Computed values

Compound & Case & Functional & Remark & Core-level Zn 2p binding-energy shift (relative to its element's mean in the defect-free film, mean over 25 sites where that is Zn) [eV] & Core-level Zn 2p binding-energy shift (relative to its element's mean in the defect-free film, lowest of 25 sites where that is Zn) [eV] & Core-level Zn 2p binding-energy shift (relative to its element's mean in the defect-free film, highest of 25 sites where that is Zn) [eV] & Core-level Zn 2p binding-energy shift (relative to its element's mean in the defect-free film, mean over the 16 sites where it's bonded to 4 O) [eV] & Core-level Zn 2p binding-energy shift (relative to its element's mean in the defect-free film, mean over the 8 sites where it's bonded to 5 O) [eV] \\
\hline
am-InGaZnO$_{4}$ & metal atom (of those within 4 Å) whose 1s level changes most at interstitial H (charge +1) & r²SCAN ΔSCF & not checked against measurements; a learned potential made the glass; without the cell's charged background, about 0.2 eV higher per unit of positive charge; some sites aren't minima in HSE06; some sites include a lasting rearrangement of the glass & 0.11 & -0.43 & 0.67 & 0.12 & 0.04 \\